optB88-vdW//rev-vdW-DF2 run on the reaction MoF6(g) + 3/2 SiHCl3(g) + 3/2 H2(g) → Mo(s) + 3/2 SiF4(g) + 9/2 HCl(g) (remark: this method missed its lab check, putting depositions too far uphill) finished: reaction energy from total electronic energies = -2.42 eV, ΔG at 200 °C with each gas at 1 bar = -3.71 eV, ΔG at 300 °C with each gas at 1 bar = -3.97 eV, ΔG at 400 °C with each gas at 1 bar = -4.24 eV
rev-vdW-DF2 run on reaction Hf(CH3)2Cp2(g) + 1/3 Si3H8(g) → HfSi(s) + 2 CpH(g) + 1/2 C2H4(g) + 1/3 H2(g) + CH4(g) (remark: this method missed its lab check, putting depositions too far uphill) finished: reaction energy from total electronic energies = 0.35 eV, ΔG at 200 °C with each gas at 1 bar = -1.17 eV, ΔG at 300 °C with each gas at 1 bar = -1.49 eV, ΔG at 400 °C with each gas at 1 bar = -1.80 eV
RPBE//rev-vdW-DF2 run on reaction Co(acac)2(g) + 2 SiH3CH3(g) → CoSi2(s) + 8/5 CH2CCCCH2(g) + 4 CO(g) + 49/5 H2(g), acac: acetylacetonate (remark: this method missed its lab check, putting depositions too far uphill) finished: reaction energy from total electronic energies = 10.98 eV, ΔG at 200 °C with each gas at 1 bar = 1.08 eV, ΔG at 300 °C with each gas at 1 bar = -0.58 eV, ΔG at 400 °C with each gas at 1 bar = -2.27 eV
r²SCAN+rVV10//rev-vdW-DF2 run on reaction Ru(dmpd)2(g) + CH3OH(g) → Ru(s) + 2 Hdmpd(g) + HCHO(g), Hdmpd: 2,4-dimethyl-1,3-pentadiene, dmpd: 2,4-dimethylpentadienyl (remark: this method missed its lab check, putting depositions too far uphill) finished: reaction energy from total electronic energies = 0.13 eV, ΔG at 200 °C with each gas at 1 bar = -1.14 eV, ΔG at 300 °C with each gas at 1 bar = -1.38 eV, ΔG at 400 °C with each gas at 1 bar = -1.62 eV
optB88-vdW//rev-vdW-DF2 run on reaction NiCp2(g) + SiH2I2(g) → NiSi(s) + 2 CpH(g) + I2(g) (remark: this method missed its lab check, putting depositions too far uphill) finished: reaction energy from total electronic energies = -0.63 eV, ΔG at 200 °C with each gas at 1 bar = -1.11 eV, ΔG at 300 °C with each gas at 1 bar = -1.22 eV, ΔG at 400 °C with each gas at 1 bar = -1.33 eV
RPBE//rev-vdW-DF2 run on reaction 3 RhCl(PF3)2(g) + 11/4 Si2H6(g) → Rh3Si4(s) + 6 PF3(g) + 3/2 SiCl2(g) + 33/4 H2(g) (remark: this method missed its lab check, putting depositions too far uphill) finished: reaction energy from total electronic energies = -5.02 eV, ΔG at 200 °C with each gas at 1 bar = -11.39 eV, ΔG at 300 °C with each gas at 1 bar = -12.56 eV, ΔG at 400 °C with each gas at 1 bar = -13.73 eV
r²SCAN+rVV10//rev-vdW-DF2 run on the reaction Ti(N(CH3)2)3Cp(g) + N2H4(g) → TiN(s) + CpH(g) + HN(CH3)2(g) + 2 CH3NCH2(g) + 1/2 H2(g) + NH3(g) (remark: this method missed its lab check, putting depositions too far uphill) finished: reaction energy from total electronic energies = 0.07 eV, ΔG at 200 °C with each gas at 1 bar = -2.84 eV, ΔG at 300 °C with each gas at 1 bar = -3.36 eV, ΔG at 400 °C with each gas at 1 bar = -3.88 eV
rev-vdW-DF2 run on reaction Cu(hfac)2(g) + 16 O3(g) + 5 H2(g) → Cu(s) + 10 CO2(g) + 16 O2(g) + 12 HF(g), hfac: hexafluoroacetylacetonate (remark: this method missed its lab check, putting depositions too far uphill) finished: reaction energy from total electronic energies = -60.52 eV, ΔG at 200 °C with each gas at 1 bar = -71.47 eV, ΔG at 300 °C with each gas at 1 bar = -73.88 eV, ΔG at 400 °C with each gas at 1 bar = -76.26 eV